A Zn atom (with a share of the trapped electrons; neighbours O at 1.92, 1.95 and 1.99 Å; nearest metal In at 2.68 Å; 1.59 Å from the defect) at an O vacancy (charge 0; the missing O was bonded to 1 In and 3 Zn; nearest metals Zn at 1.6 Å, In at 1.6 Å, Zn at 2.3 Å, Zn at 3.0 Å and Zn at 3.1 Å) in low-density a-InGaZnO₄ (ρ = 4.75 g/cm³) was studied in HSE06 on r²SCAN geometries (remark: such values missed their lab check; a learned potential made the glass; includes a lasting rearrangement of the glass), where its ⁶⁷Zn quadrupole coupling C_Q (eQV_zz/h) equals -13.3 MHz and its asymmetry ηQ of the quadrupole coupling tensor equals 0.78.